DFT results

cubic TlMo2F7 [Fm-3m] by HSE06 → volume per atom 14 Å³ per atom
tetragonal Tl3Co4F13 [I4/mmm] by HSE06 → calculated band gap Eg 2.1 eV
CuGeTeO6 [Pc] by r2SCAN → net spin moment 0.0 Bohr magnetons per atom
hexagonal Re2RuC [P-6m2] by r2SCAN → volume per atom 12 Å³ per atom